At the r2SCAN level, Au2CuAl (space group Cmmm) shows a V/N of 15.2 Å^3/atom.